Calculated properties

trigonal Al3Ni2 [P-3m1], D5_13, tensile loading in the [2-1-10] direction under uniaxial stress / r2SCAN meta-GGA / d(Ni–Al) of the most stretched bond at tensile strain ε = 12.5%: 2.706 Å / d(Ni–Al) of the most stretched bond at tensile strain ε = 15%: 2.749 Å